## cubic La$_2$O$_3$ in #206, gold in an interstitial position (Au$_{i}$)
HSE06 results
remark: a lower state may be missing; spin-orbit coupling matters here, and is left out; the carriers may be the host's own; less sure for a partly filled d or f shell; r2SCAN misplaces the host's 4f levels; the host's gap may be too narrow; the guest may have taken a host atom's site; this method missed its lab check
transition level ε(-1/+1) measured from the VBM: 3.12 eV
transition level ε(-1/+1) measured down from the CBM: 1.82 eV

## O interstitial in amorphous In-Zn-O (In:Zn = 1:1), site hosting a peroxo group at defect charge 0, one O having Zn neighbors at 1.96 and 2.09 Å, its partner Zn at 2.06 Å and In at 2.13 Å
r2SCAN results
remark: a learned potential made the glass; not checked against measurements, and a related check on crystals missed; one site in one model
transition level ε(-2/0) measured from the VBM: 0.49 eV

## ferroelectric LiTaO3 in R3c, interstitial Pd
DD-RSH-CAM results
remark: a lower state may be missing; less sure for a partly filled d or f shell; the guest may have taken a host atom's site; this method missed its lab check
transition level ε(+2/+4) measured from the VBM: 2.69 eV
transition level ε(+2/+4) measured down from the CBM: 3.85 eV
transition level ε(+1/+2) measured from the VBM: 4.20 eV
transition level ε(+1/+2) measured down from the CBM: 2.34 eV
transition level ε(0/+1) measured from the VBM: 4.91 eV
transition level ε(0/+1) measured down from the CBM: 1.63 eV

## α-Al$_2$O$_3$, magnesium substitutional on aluminum neighboring an yttrium substitutional on aluminum (Mg$_{Al}$–Y$_{Al}$), lowest-energy configuration for each charge state
HSEsol results
remark: its two charges lie on unlike sites or axes; not checked against measurements
transition level ε(-1/0) measured from the VBM: 1.10 eV
∂(ε(0/-1) − E$_{VBM}$)/∂P: 8 meV/GPa
pressure coefficient of E$_C$ − ε(0/-1): 42 meV/GPa